First-principles data

A loss peak (mostly the bend of OH bonded to Si) in the infrared difference spectrum (after less before, reacting groups only, field normal to the surface, 20 cm-1 line width) of the step O-H* + O-SiMe2(NMe2)* → (O)2SiMe2* + HNMe2 (earlier: SiMe2(NMe2)2 binds at O-H and loses NMe2 as HNMe2) on amorphous SiO₂ surface model (OH coverage = 4.1 nm⁻²) (slab model with a cell area of 1.5 nm²) was studied in r2SCAN+rVV10 (remark: not checked against measurements; one small patch, and a learned potential made the glass; the product may have lower forms), where its IR int. loss (normalized per cell, height-matched single line) equals 140 km/mol.